Calculated properties

| Compound | System | Theory | Remark | Result |
|---|---|---|---|---|
| bimolecular gas-phase abstraction step OH + Ga(CH3)3 → H2O + Ga(CH2)(CH3)2 | - | ωB97X-D3(BJ) | - | activation entropy ΔS‡ at 298 K and 1 bar for the doublet pathway from isolated reactants -142.4 J/(mol K); ΔZPVE from the separated reactants to the doublet TS -0.9 kJ mol⁻¹ |
| gas-phase ligand exchange Ru(C2H5)Cp(CO)2 + Al(CH3)2Cl → RuCpCl(CO)2 + Al(C2H5)(CH3)2 | - | ωB97X-D3(BJ) | - | entropy of the singlet transition state relative to the separated reactants at 298 K and 1 bar -195.8 J/(mol K); zero-point vibrational energy contribution to the enthalpy of activation from separated reactants along the singlet path -0.8 kJ mol⁻¹ |
| the gas-phase protolysis Al(CH3)3 + H2O2 → Al(CH3)2(OOH) + CH4 | - | ωB97X-D3(BJ) | - | entropy of the singlet transition state relative to the separated reactants at 298 K and 1 bar -158.2 J/(mol K); zero-point vibrational energy contribution to the enthalpy of activation from separated reactants along the singlet path -1.7 kJ mol⁻¹ |
| gas-phase abstraction Rh(C2H4)2(acac) + H → Rh(CH3C(O)CHC(CH2)O)(C2H4)2 + H2 | acac: acetylacetonate | ωB97X-D3(BJ) | - | activation entropy ΔS‡ at 298 K and 1 bar for the doublet pathway from isolated reactants -88.8 J/(mol K); ΔZPVE from the separated reactants to the doublet TS -6.4 kJ mol⁻¹ |
| gas-phase reaction HfCpCl3 + Si(OOH)(OSiH3)3 → Hf(OOSi(OSiH3)3)CpCl2 + HCl | second reactant: a molecular model of a hydroperoxide; surface modeled: silica | ωB97X-D3(BJ) | another of the model's groups binds in the highest saddle, which may lie too low | entropy of the singlet transition state relative to the separated reactants at 298 K and 1 bar -234.5 J/(mol K); zero-point vibrational energy contribution to the enthalpy of activation from separated reactants along the singlet path -7.4 kJ mol⁻¹ |
| protonolysis reaction WCl5(g) + CH3OH(g) → W(CH3O)Cl4(g) + HCl(g) | - | ωB97X-D3(BJ) | - | activation entropy ΔS‡ at 298 K and 1 bar for the doublet pathway from isolated reactants -160.7 J/(mol K); ΔZPVE from the separated reactants to the doublet TS -8.3 kJ mol⁻¹ |
| gas-phase reaction Hf(N(CH3)2)3Cp + cyclo[CH2SiH2CH2SiH2] → Hf(CH2SiH2CH2SiH2N(CH3)2)(N(CH3)2)2Cp | second reactant: a molecular model of a carbosilane ring of two Si; surface modeled: a low-k organosilicate | ωB97X-D3(BJ) | another of the model's groups binds in the highest saddle, which may lie too low | entropy of the singlet transition state relative to the separated reactants at 298 K and 1 bar -244.1 J/(mol K); zero-point vibrational energy contribution to the enthalpy of activation from separated reactants along the singlet path 16.4 kJ mol⁻¹ |
| the gas-phase abstraction Hf(CH3O)4 + H → Hf(CH3O)3(HCHO) + H2 | - | ωB97X-D3(BJ) | - | activation entropy ΔS‡ at 298 K and 1 bar for the doublet pathway from isolated reactants -71.6 J/(mol K); ΔZPVE from the separated reactants to the doublet TS -6.2 kJ mol⁻¹ |
| gas-phase reaction Zr(N(CH3)2)4 + SiH3NHSiH3 → Zr(N(SiH3)2)(N(CH3)2)3 + HN(CH3)2 | second reactant: a molecular model of an imide bridge; surface modeled: silicon nitride | ωB97X-D3(BJ) | - | entropy of the singlet transition state relative to the separated reactants at 298 K and 1 bar -218.8 J/(mol K); zero-point vibrational energy contribution to the enthalpy of activation from separated reactants along the singlet path 0.6 kJ mol⁻¹ |
| protonolysis reaction AlH(CH3)2(g) + HCl(g) → AlH(CH3)Cl(g) + CH4(g) | - | ωB97X-D3(BJ) | - | entropy of the singlet transition state relative to the separated reactants at 298 K and 1 bar -140.3 J/(mol K); zero-point vibrational energy contribution to the enthalpy of activation from separated reactants along the singlet path 3.5 kJ mol⁻¹ |
| the gas-phase ligand exchange TiF4 + Zn(C2H5)2 → Ti(C2H5)F3 + Zn(C2H5)F | - | ωB97X-D3(BJ) | - | entropy of the singlet transition state relative to the separated reactants at 298 K and 1 bar -174.3 J/(mol K); zero-point vibrational energy contribution to the enthalpy of activation from separated reactants along the singlet path 3.6 kJ mol⁻¹ |
| the gas-phase abstraction SiBr4 + CH3 → SiBr3 + CH3Br | - | ωB97X-D3(BJ) | - | activation entropy ΔS‡ at 298 K and 1 bar for the doublet pathway from isolated reactants -119.0 J/(mol K); ΔZPVE from the separated reactants to the doublet TS 12.8 kJ mol⁻¹ |
| gas-phase silylation Rh(EtCp)(CO)2 + SiH4 → Rh(SiH3)(CO)2 + EtCpH | EtCpH: 1-ethylcyclopentadiene | ωB97X-D3(BJ) | - | entropy of the singlet transition state relative to the separated reactants at 298 K and 1 bar -136.8 J/(mol K); zero-point vibrational energy contribution to the enthalpy of activation from separated reactants along the singlet path -2.5 kJ mol⁻¹ |
| gas-phase reaction RuCp2 + SiH(NH2)3 → RuHCp + Si(NH2)3(cyclo[CHCHCHCHCH]) | second reactant: a molecular model of a hydride on nitride; surface modeled: silicon nitride | ωB97X-D3(BJ) | another of the model's groups binds in the highest saddle, which may lie too low | entropy of the singlet transition state relative to the separated reactants at 298 K and 1 bar -175.5 J/(mol K); zero-point vibrational energy contribution to the enthalpy of activation from separated reactants along the singlet path 3.7 kJ mol⁻¹ |
| MoOCl3 + HCl → Mo(OH)Cl4 (addition, gas phase) | - | ωB97X-D3(BJ) | - | activation entropy ΔS‡ at 298 K and 1 bar for the doublet pathway from isolated reactants -156.5 J/(mol K); ΔZPVE from the separated reactants to the doublet TS -0.1 kJ mol⁻¹ |
| the gas-phase ligand exchange WOCl4 + SiH2Cl2 → WH(O)Cl3 + SiHCl3 | - | ωB97X-D3(BJ) | - | entropy of the singlet transition state relative to the separated reactants at 298 K and 1 bar -177.4 J/(mol K); zero-point vibrational energy contribution to the enthalpy of activation from separated reactants along the singlet path 4.3 kJ mol⁻¹ |
| the gas-phase abstraction AlH(CH3)2 + H → Al(CH3)2 + H2 | - | ωB97X-D3(BJ) | - | activation entropy ΔS‡ at 298 K and 1 bar for the doublet pathway from isolated reactants -111.4 J/(mol K); ΔZPVE from the separated reactants to the doublet TS 15.3 kJ mol⁻¹ |
| gas-phase reaction HfI4 + cyclo[OSiH2OSiH2OSiH2] → Hf(OSiH2OSiH2OSiH2I)I3 | second reactant: a molecular model of a siloxane ring of three Si; surface modeled: silica | ωB97X-D3(BJ) | - | entropy of the singlet transition state relative to the separated reactants at 298 K and 1 bar -173.7 J/(mol K); zero-point vibrational energy contribution to the enthalpy of activation from separated reactants along the singlet path 2.1 kJ mol⁻¹ |
| gas-phase conversion of GaF3 to Ga(SiHCl2)F2 via silylation by SiH2Cl2 with release of HF | - | ωB97X-D3(BJ) | - | entropy of the singlet transition state relative to the separated reactants at 298 K and 1 bar -147.6 J/(mol K); zero-point vibrational energy contribution to the enthalpy of activation from separated reactants along the singlet path -5.1 kJ mol⁻¹ |
| gas-phase silylation Ni(acac)2 + Si2H6 → Ni(SiH3)(acac) + SiH3OC(CH3)(CHC(CH3)(O)) | acac: acetylacetonate | ωB97X-D3(BJ) | a ground state's spin is unsure | entropy of activation along the spin-triplet route from free reactants at 298 K (1 bar standard state) -192.1 J/(mol K); ΔE_ZPE (triplet TS minus separated reactants) 8.6 kJ mol⁻¹ |
| gas-phase reaction HfCp2Cl2 + C6H5OH → Hf(OC6H5)CpCl2 + CpH | second reactant: a molecular model of a phenolic hydroxyl; surface modeled: an oxidised carbon mask, or a resist | ωB97X-D3(BJ) | - | entropy of the singlet transition state relative to the separated reactants at 298 K and 1 bar -188.0 J/(mol K); zero-point vibrational energy contribution to the enthalpy of activation from separated reactants along the singlet path -13.6 kJ mol⁻¹ |
| gas-phase reaction CH3CH2SH + SiH(OSiH3)3 → H2 + Si(OSiH3)3(SCH2CH3) | second reactant: a molecular model of a hydride; surface modeled: silica | ωB97X-D3(BJ) | - | entropy of the singlet transition state relative to the separated reactants at 298 K and 1 bar -202.2 J/(mol K); zero-point vibrational energy contribution to the enthalpy of activation from separated reactants along the singlet path -1.6 kJ mol⁻¹ |
| gas-phase reaction Hf(CH3)2Cp2 + Si(NH2)4 → Hf(NHSi(NH2)3)(CH3)2Cp + CpH | second reactant: a molecular model of an amino group; surface modeled: silicon nitride | ωB97X-D3(BJ) | another of the model's groups binds in the highest saddle, which may lie too low | entropy of the singlet transition state relative to the separated reactants at 298 K and 1 bar -190.3 J/(mol K); zero-point vibrational energy contribution to the enthalpy of activation from separated reactants along the singlet path -8.2 kJ mol⁻¹ |
| gas-phase reaction HfCp2Cl2 + cyclo[CH2SiH2CH2SiH2] → Hf(CH2SiH2CH2SiH2Cl)Cp2Cl | second reactant: a molecular model of a carbosilane ring of two Si; surface modeled: a low-k organosilicate | ωB97X-D3(BJ) | another of the model's groups binds in the highest saddle, which may lie too low | entropy of the singlet transition state relative to the separated reactants at 298 K and 1 bar -199.3 J/(mol K); zero-point vibrational energy contribution to the enthalpy of activation from separated reactants along the singlet path 7.4 kJ mol⁻¹ |